Computed values

With r²SCAN+U, we obtain for Co4Cr16O39 (Pmm2) (remark: the magnetic order is undecided) a magnetization M of 0.44 Bohr magnetons per atom.

Calculations on antifluorite Mg₂Si with r²SCAN yield a magnetization M of 0.00 Bohr magnetons per atom.

Calculations on orthorhombic Cs₂NiP₂ (Cmcm, orthorhombic) with r²SCAN yield a magnetization M of 0.00 Bohr magnetons per atom.

With r²SCAN+U, we obtain for rhombohedral Mn₃V₂O₈ (R3̄m, rhombohedral) a magnetization M of 0.38 Bohr magnetons per atom.

With r²SCAN+U, we obtain for tetragonal Cd₂UF₈ (I4̄2m, tetragonal) (remark: the magnetic order is undecided) a magnetization M of 0.18 Bohr magnetons per atom.

Calculations on LaAgTi2O6 (R32) with HSE yield a magnetization M of 0.00 Bohr magnetons per atom.

With r²SCAN+rVV10, we obtain for Cs2AgAuCl6 (P21) a magnetization M of 0.00 Bohr magnetons per atom.

Calculations on triclinic Na₈Sr₃MgNi₄F₂₄ (P1, triclinic) with r²SCAN (remark: the magnetic order is undecided) yield a magnetization M of 0.10 Bohr magnetons per atom.